DFT results

- substrate-free HfO2 film with a thickness of 8 cation layers, cut parallel to the (101) plane of the polar Pca21 crystal, polarization along c, H2O adsorbed on both sides, 3 per side per 36 Å² surface cell: r2SCAN+rVV10 (remark: not checked against measurements; it may have no barrier to the lower form; only metastable) effective CN in cation plane 7, counted from the surface toward which the polarization points 6.7, effective CN in cation plane 8, counted from the surface toward which the polarization points 6.5
- substrate-free Hf0.5Zr0.5O2 film with a thickness of 12 cation layers, cut parallel to the (001) plane of the polar Pca21 crystal, adsorbate-free, polar axis c, Hf and Zr ordered in alternate layers, +/− faces defined by the as-cleaved polarization: r2SCAN+rVV10 (remark: not checked against measurements; the film left that phase as it relaxed, and what it became depends on the search) effective CN in cation plane 7, counted from the surface toward which the polarization points 6.4, effective CN in cation plane 8, counted from the surface toward which the polarization points 6.6, effective CN in cation plane 9, counted from the surface toward which the polarization points 6.6, effective CN in cation plane 10, counted from the surface toward which the polarization points 6.6, effective CN in cation plane 11, counted from the surface toward which the polarization points 6.3, effective CN in cation plane 12, counted from the surface toward which the polarization points 4.9
- a free-standing (-101) film of 16 cation layers cut from monoclinic (P21/c) ZrO2, bare: r2SCAN+rVV10 (remark: not checked against measurements) effective coordination number in cation layer 7 from the surface, averaged over both faces 6.7, effective coordination number in cation layer 8 from the surface, averaged over both faces 6.7